A Mn–Sn defect pair (Mn(Ga)–Sn(Ga)) in hexagonal gallium nitride (charge +1, spin 2, about C1 symmetry, nucleus: Ga with 4 N at 1.94 to 1.95 Å, 3.18 Å from the atom with the most spin) was studied in DD-PBE0 on HSE06 geometries (remark: the sign means little, as η is near 1), where its C_Q(⁶⁹Ga) equals -4.40 MHz.
Within DD-PBE0 on HSE06 geometries, a Si–Zn defect pair (Si(Ga)–Zn(Ga)) in beta-gallium oxide (charge +1, spin 1/2, on the Ga site with 4 O at a mean 1.84 Å and the Ga site with 4 O at a mean 1.84 Å, about C1 symmetry, nucleus: Ga with 4 O at 1.81 to 1.91 Å, 1.91 Å from the atom with the most spin) is found to have a C_Q(⁶⁹Ga) of 29.8 MHz and a Voronoi atomic spin population ρ of -0.006 electrons.